Computed values

Crystal	Symmetry	Case	Method	Remark	Result
zinc-blende SiGe	F-43m	B on Si's site next to a vacancy of Si, an ordered alloy, charge -1, spin 1, about Cs symmetry, nucleus: Si with 4 Ge at 2.40 to 2.41 Å, 6.19 Å from the atom with the most spin, mean of 2 alike	DD-PBE0 on HSE06 geometries	the isotropic part lacks core polarization	isotropic HFCC of ²⁹Si -5.37 MHz; ²⁹Si dipolar hyperfine coupling T (A∥ = a_iso + 2T) -1.16 MHz
H–Si(100)(2×1) with one Si–H bond per dimer atom	-	band of the Si-H stretch of SiH bonded to three Si (2 modes per cell) at the reacting site before the step Si-H* + HfBr4 → Si-HfBr3* + HBr, simulation cell of 1.2 nm²	rev-vdW-DF2	not checked against measurements	infrared intensity I⊥ (per cell, field perpendicular to the surface plane) 34 km/mol
dissociation of adsorbed SiH2I into SiHI* and H* on Si-terminated C54 TiSi2(111)	-	-	optB88-vdW//rev-vdW-DF2	not checked against measurements	ΔrE for separately adsorbed species -0.13 eV
the reaction CH2NCH* → CHNCH* + H* on Al/Co-terminated CoAl(110)	-	-	rev-vdW-DF2	-	r(C···H) of the scissile bond in the transition structure 1.61 Å; magnitude of the imaginary frequency at the transition state in the rigid-slab approximation 786 cm⁻¹; Bader charge on the adsorbate in the transition state (net) -1.05 e; ZPE(TS) − ZPE(reactant state) -0.19 eV